Task: estimate the DD-RSH-CAM result for Sc on the Ba site in rhombohedral TiBaO3 in R3m (remark: this method missed its lab check on levels).
Answer: PL band width W(300 K) for hole capture by the 0 state 0.73 eV

Task: estimate the DD-RSH-CAM result for Be on the Al site in YAG (Al5Y3O12) (at the 24d position, 4 × O at ⟨d⟩ = 1.77 Å) (remark: this method missed its lab check on levels).
Answer: FWHM at 300 K of the luminescence from electron capture by a centre of charge 0 0.90 eV

Task: estimate the hybrid DFT (HSE06) result for Cr on the Al site in monoclinic Al7BN8 in Cm (ordered-alloy cell, site 4b, N coordination number 4, mean interatomic distance to these N atoms 1.90 Å) (remark: this method missed its lab check on levels).
Answer: FWHM at 300 K of the luminescence from electron capture by a centre of charge +1 0.80 eV

Task: estimate the hybrid DFT (HSE06) result for Re on the Ta site in orthorhombic Ta3N5 in Cmcm (8f site, 6-fold N coordination, ⟨d⟩ = 2.09 Å).
Answer: PL band width W(300 K) for hole capture by the +1 state 0.51 eV

Q: What does DD-RSH-CAM give for Sr on the Ga site in monoclinic ordered Ga0.125Al0.875N in Cm (ordered phase of the alloy) (remark: a lower state may be missing; this method missed its lab check on levels)?
A: The FWHM at 300 K of the luminescence from electron capture by a centre of charge 0 is 0.63 eV.

Q: What does DD-RSH-CAM give for Sn on the P site in cubic ordered Ga0.25Al0.75P in P-43m (ordered phase of the alloy) (remark: this method missed its lab check on levels)?
A: The FWHM at 300 K of the luminescence from electron capture by a centre of charge 0 is 0.32 eV.

Q: What does DD-RSH-CAM give for vanadium on the Al site in rhombohedral perovskite AlLaO3 (remark: this method missed its lab check on levels)?
A: The FWHM at 300 K of the luminescence from electron capture by a centre of charge +1 is 0.78 eV.

Q: What does hybrid DFT (HSE06) give for Ag on Hf's site in HfZrO4 in P21 (an ordered alloy)?
A: The FWHM at 300 K of the luminescence from electron capture by a centre of charge -2 is 0.66 eV.